1. CuCo (P3̄m1): MACE-MPA-0 (machine-learned potential) formation enthalpy 0.1 eV/atom
2. Bi₃Ga₂In (P3m1), neutral Bi vacancy (V(Bi)) (next to 1 Ga and 3 In), 24-atom supercell: DFT (PBE) (remark: doubtful) near-Fermi-level density of states (DOS, window half-width ≈ 0.4 eV) 0.297 states/eV per atom
3. ZrHfO₄(100) surface (Cmmm), film 6.8 angstroms in thickness: DFT (PBEsol) calculated energy band gap 4.0 eV
4. wurtzite AlN (P63mc), neutral N interstitial, 36-atom cell: RPBE calculated largest energy gap near the Fermi level 2.082 eV, calculated E_LUMO − E_HOMO 0.318 eV [measured: undoped AlN (hexagonal, P63mc): band gap 6.28 eV (0 K)]
5. NbK₃O₈ (I4̄2m): r2SCAN meta-GGA unit-cell parameter a 6.809 Å, cell length c 7.764 Å [measured: a = 6.79, c = 7.88 Å (K3CrO8 type)]
6. AlInCTe (R3m): DFT-LDA hole conductivity effective mass (directional harmonic mean) 0.209 m_e
7. Ge₂SiC₃ (Cm): MACE-MPA-0 (machine-learned potential) average volume per atom 12 Å³/atom
8. MnPS₃ (C2/m), Mn-site Zn (Zn(Mn)), substituted fraction x = 1/6: rev-vdW-DF2 ΔE_sub -0.2 eV